{"compound": "In2Ga4PAs5", "space_group": "P3m1", "system": "Pb substituting for In (next to 1 As and 3 P), 1 in 8", "method": "DFT (PBEsol)", "substitution energy [eV]": 1.30}
{"compound": "Nb2TaN3", "space_group": "#44", "system": "point defect W_Nb (site 2 of 2), substitution level 1/8", "method": "PET-OMAD-S (machine-learned potential)", "substitution energy [eV]": 1.68}
{"compound": "half-Heusler IrTaGe", "system": "point defect Ru_Ir, substitution level 1/8", "method": "DFT (r2SCAN)", "substitution energy [eV]": 1.46}
{"compound": "Hg3Se2Te", "space_group": "#25", "system": "point defect In_Hg (site 4 of 4), substitution level 1/12", "method": "PBEsol+D3(BJ)", "remark": "doubtful", "substitution energy [eV]": -0.42}
{"compound": "PdIrLaSb2", "space_group": "#67", "system": "point defect Pb_Sb (4-fold site), substitution level 1/12", "method": "DFT (r2SCAN)", "substitution energy [eV]": 1.12}
{"compound": "Sc2TeSe", "space_group": "#194", "system": "point defect I_Te, substitution level 1/8", "method": "DFT (PBEsol)", "substitution energy [eV]": 0.80}
{"compound": "wolframite-type VInO4", "system": "point defect Br_O (2-fold site), substitution level 1/16", "method": "DFT (r2SCAN)", "substitution energy [eV]": 2.77}
{"compound": "rock-salt HfN", "system": "point defect Al_Hf, substitution level 1/16", "method": "MACE-MPA-0 (machine-learned potential)", "substitution energy [eV]": 2.34}
{"compound": "Sc4RhPd2In", "space_group": "R-3m", "system": "Zn substituting for Pd, 1 in 8", "method": "MACE-MPA-0 (machine-learned potential)", "substitution energy [eV]": 0.97}
{"compound": "Al3Ga2", "space_group": "#166", "system": "point defect Sn_Al (next to 6 Al and 6 Ga), substitution level 1/21", "method": "r2SCAN+SOC", "remark": "doubtful: it includes the strain energy of another functional's geometry", "substitution energy [eV]": 0.85}
{"compound": "CoZr5Sb3", "space_group": "#193", "system": "point defect Ir_Co, substitution level 1/4", "method": "hybrid DFT (HSE06)", "substitution energy [eV]": -1.42}
{"compound": "Ca2PtAu", "space_group": "P4/mmm", "system": "Cu substituting for Au, 1 in 8", "method": "hybrid DFT (HSE06)", "substitution energy [eV]": 1.28}
{"compound": "GaSe", "space_group": "#187", "system": "point defect Bi_Ga (site 1 of 2), substitution level 1/16", "method": "r2SCAN+D3(BJ)", "substitution energy [eV]": 2.43}
{"compound": "Al2BiLaO6", "space_group": "#44", "system": "point defect Si_Bi, substitution level 1/4", "method": "hybrid DFT (HSE06)", "substitution energy [eV]": -0.48}
{"compound": "Ga2Ti3O", "space_group": "#213", "system": "point defect Al_Ga, substitution level 1/8", "method": "hybrid DFT (HSE06)", "substitution energy [eV]": 0.04}
{"compound": "Pt4SSe5Te2", "space_group": "#156", "system": "point defect Cl_Se (site 1 of 5), substitution level 1/15", "method": "OFR2", "remark": "doubtful: it includes the strain energy of another functional's geometry", "substitution energy [eV]": 0.35}
{"compound": "SnPb5S3Se3", "space_group": "#25", "system": "point defect P_S (site 1 of 3), substitution level 1/12", "method": "DFT (r2SCAN)", "remark": "doubtful", "substitution energy [eV]": 1.54}
{"compound": "CdAg2SiS4", "space_group": "#31", "system": "point defect Pb_Ag, substitution level 1/8", "method": "PET-OMat-S (machine-learned potential)", "substitution energy [eV]": 0.38}
{"compound": "Zr2La2O7 pyrochlore", "system": "point defect P_O (next to 4 La), substitution level 1/28", "method": "optB88-vdW", "remark": "doubtful: it includes the strain energy of another functional's geometry", "substitution energy [eV]": 10.20}
{"compound": "Al2CuO4", "space_group": "#227", "system": "point defect Sc_Cu, substitution level 1/4", "method": "DFT (r2SCAN)", "substitution energy [eV]": -7.73}
{"compound": "TaNbVC2", "space_group": "R3m", "system": "B substituting for C (next to 3 Ta and 3 V), 1 in 14", "method": "DFT (r2SCAN)", "substitution energy [eV]": 0.12}
{"compound": "Au3Ni", "space_group": "#123", "system": "point defect Li_Au (next to 12 Au), substitution level 1/24", "method": "DFT (PBEsol)", "substitution energy [eV]": -1.31}
{"compound": "CdCN2", "space_group": "#166", "system": "point defect Al_Cd, substitution level 1/8", "method": "SevenNet-l3i5 (machine-learned potential)", "substitution energy [eV]": -2.48}
{"compound": "CuSiO3", "space_group": "#51", "system": "point defect C_O (2-fold site), substitution level 1/24", "method": "rVV10", "remark": "not the ground state", "substitution energy [eV]": 7.05}
{"compound": "NiSi2", "space_group": "#139", "system": "point defect Al_Ni, -0.75% biaxial strain in the (001) plane, 1/8 doping", "method": "DFT-LDA", "substitution energy [eV]": 3.02}
{"compound": "SnCu2MgTe4", "space_group": "#121", "system": "point defect Hf_Sn, substitution level 1/4", "method": "hybrid DFT (HSE06)", "substitution energy [eV]": -1.08}
{"compound": "rock-salt MgSe", "space_group": "#225", "system": "point defect Si_Se, substitution level 1/27", "method": "DFT (PBEsol)", "remark": "doubtful", "substitution energy [eV]": 4.74}
{"compound": "TaFr2Cl6", "space_group": "#225", "system": "point defect Br_Cl, substitution level 1/24", "method": "PET-MAD-S 1.6 (machine-learned potential)", "substitution energy [eV]": 0.46}
{"compound": "Ti2CaO4", "space_group": "#63", "system": "point defect Te_Ti, substitution level 1/12", "method": "OFR2", "remark": "doubtful: it includes the strain energy of another functional's geometry", "substitution energy [eV]": 6.25}
{"compound": "Zn2Ag3Sc", "space_group": "#194", "system": "point defect Zr_Sc, substitution level 1/6", "method": "r2SCAN+SOC", "remark": "doubtful: it includes the strain energy of another functional's geometry", "substitution energy [eV]": 0.60}
{"compound": "ZnSr2O3", "space_group": "#71", "system": "point defect S_O (next to 1 Zn), substitution level 1/15", "method": "DFT (r2SCAN)", "substitution energy [eV]": 2.22}
{"compound": "Al8Cu3Ni3Ir2", "space_group": "#99", "system": "point defect Ag_Cu (next to 8 Al, 1 Cu and 5 Ir), substitution level 1/6", "method": "DFT (PBEsol)", "substitution energy [eV]": 0.64}